DFT results

gaseous Ir(iPr-amd), name: (N,N'-diisopropylacetamidinato)iridium by ωB97M-V//ωB97X-D3(BJ) => iridium 5d content of the orbital vacated by vertical electron removal 79 %, nitrogen 2p content of the orbital vacated by vertical electron removal 18 %, RMS radius of the vertically ionized orbital 1.4 Å
gaseous Ir(O)H, name: hydridooxoiridium by ωB97M-V//ωB97X-D3(BJ) => iridium 5d content of the orbital vacated by vertical electron removal 69 %, iridium 6s content of the orbital vacated by vertical electron removal 25 %, RMS radius of the vertically ionized orbital 1.3 Å
gaseous Ir(acac)(CO)2, name: (acetylacetonato)dicarbonyliridium by ωB97M-V//ωB97X-D3(BJ) => iridium 5d content of the orbital vacated by vertical electron removal 77 %, iridium 6s content of the orbital vacated by vertical electron removal 19 %, RMS radius of the vertically ionized orbital 1.2 Å
gaseous Ir(NMe2)3, name: tris(dimethylamido)iridium by ωB97M-V//ωB97X-D3(BJ) => iridium 5d content of the orbital vacated by vertical electron removal 67 %, iridium 6s content of the orbital vacated by vertical electron removal 25 %, nitrogen 2p content of the orbital vacated by vertical electron removal 4 %, RMS radius of the vertically ionized orbital 1.4 Å
gaseous IrCl(CO)3, name: tricarbonylchloroiridium by ωB97M-V//ωB97X-D3(BJ) => iridium 5d content of the orbital vacated by vertical electron removal 80 %, iridium 6s content of the orbital vacated by vertical electron removal 17 %, RMS radius of the vertically ionized orbital 1.2 Å
gaseous Ir(hfac)(CO), name: carbonyl(hexafluoroacetylacetonato)iridium by ωB97M-V//ωB97X-D3(BJ) => iridium 5d content of the orbital vacated by vertical electron removal 78 %, iridium 6s content of the orbital vacated by vertical electron removal 19 %, RMS radius of the vertically ionized orbital 1.2 Å